Calculated properties

Crystal  System  Theory  Remark  Result
the reaction SiH4* → SiH3* + H* on Ni/Si-terminated NiSi(111) precovered with 2.6 PF3 per nm²  1.16 nm² cell  harmonic transition-state theory on RPBE//rev-vdW-DF2  -  log10 of the reverse reaction rate per site in s⁻¹ at unit coverages and 300 °C -0.5; log10 of the reactive uptake coefficient at 300 °C, excluding site blocking by the layer -8.1
reaction Ir(Cp)* + O* → Ir(cyclo[CCHCHCHCH])* + OH* on Ir(111)  -  harmonic transition-state theory on rev-vdW-DF2  this method missed its lab check on barriers; an adsorbate's ring lies on the surface, and has nearly left its metal  log10 of the reverse reaction rate per site in s⁻¹ at unit coverages and 300 °C 5.8
the reaction Si2H6* + Cl* → SiH3SiH2* + HCl* on Ru(0001) precovered with 5.9 Cl per nm²  1.02 nm² cell  harmonic transition-state theory on RPBE//rev-vdW-DF2  an adsorbate has partly split; the barrier may be too high, as the path starts above the reactants' lowest state; a lower path, on which other bonds change too, may exist; the barrier may be too low, as DFT didn't follow the whole path  log10 of the reverse reaction rate per site in s⁻¹ at unit coverages and 300 °C -1.5
H2O2* → 2 OH* on W(110)  -  harmonic transition-state theory on optB88-vdW//rev-vdW-DF2  the same calculation in rev-vdW-DF2 missed its lab check on barriers; no saddle, as the path falls straight to the products; a reactant or product has no intact minimum  log10 of the reverse reaction rate per site in s⁻¹ at unit coverages and 300 °C -29.8